free-standing ZrO₂ slab (parent phase: tetragonal P42/nmc, orientation: (110), cation layers: 6), indexed on a 3.6 × 3.6 × 5.2 Å cell, with 2 HCl taken up on each face per 26 Å² cell
functional: r2SCAN+rVV10
remark: not checked against measurements; it may have no barrier to the lower form; only metastable
surface stress along the cell's 5.08 Å edge (positive if tensile): -2.29 N/m
surface stress perpendicular to the cell's 5.08 Å edge (positive if tensile): 0.32 N/m
magnitude of the shear surface stress along the cell's 5.08 Å edge: 0.02 N/m